Simulation summary

crystal	space group	method	remark	mixing enthalpy with respect to P63/mmc TaS2 and P63/mmc NbS2 [meV atom⁻¹]
orthorhombic ordered Ta0.25Nb0.75S2	Imm2, No. 44	PET-OMat-S (machine-learned potential)	doubtful: it includes the strain energy of another functional's geometry	-0.891